Computed values

D023 hafnium trialuminide
functional: PBE
electronic density of states near the Fermi level (within about 0.2 eV): 0.288 states/eV per atom

Cd7Sn (P4/mmm), +4.5% shear strain between [001] and [100]
functional: PW91
electronic density of states near the Fermi level (within about 0.2 eV): 0.368 states/eV per atom

orthorhombic copper germanium selenide (Imm2, no. 44), +1% (001) biaxial strain
functional: MS2
electronic density of states near the Fermi level (within about 0.2 eV): 0.140 states/eV per atom

intermetallic Ti₂CoCu (P4/mmm, no. 123), [100] axis strained uniaxially by +2%
functional: revPBE
electronic density of states near the Fermi level (within about 0.2 eV): 1.157 states/eV per atom
Fermi-surface average of vF: 2.585 10⁵ m/s

InBNSb (P3m1)
functional: revTPSS
electronic density of states near the Fermi level (within about 0.2 eV): 0.139 states/eV per atom

SiC (P-6m2)
functional: PBE
electronic density of states near the Fermi level (within about 0.2 eV): 0.287 states/eV per atom
Fermi-surface average of vF: 10.78 10⁵ m/s
ΔE (vs. P3m1 phase): 1296 meV atom⁻¹

intermetallic Li₃Al₂ (R-3m, no. 166), +1% (0001) biaxial strain
functional: SCAN
electronic density of states near the Fermi level (within about 0.2 eV): 0.189 states/eV per atom

ordered InP₀.₅Sb₀.₅ (P3m1, no. 156)
functional: MS2
electronic density of states near the Fermi level (within about 0.2 eV): 0.029 states/eV per atom